Calculated properties

According to DD-PBE0 on HSE06 geometries, a nearest-neighbor B<sub>Ga</sub>–Mn<sub>Ga</sub> pair in gallium(III) nitride (charge +2, spin 1, about Cs symmetry, nucleus: Ga with 4 N at 1.93 to 2.03 Å, 3.19 Å from the atom with the most spin, mean of 2 alike) has a quadrupole coupling eQVzz/h of ⁶⁹Ga of 21.8 MHz and a net spin on the atom (in its Voronoi cell) of 0.008 electrons. At the DD-PBE0 on HSE06 geometries level, a nearest-neighbor Ca<sub>Ga</sub>–H<sub>i</sub> pair in beta-gallia (charge +1, spin 1/2, on the Ga site with 6 O at a mean 2.00 Å, about C1 symmetry, nucleus: Ga with 4 O at 1.80 to 1.90 Å, 1.9 Å from the atom with the most spin) shows a quadrupole coupling eQVzz/h of ⁶⁹Ga of 35.9 MHz and a net spin on the atom (in its Voronoi cell) of -0.005 electrons.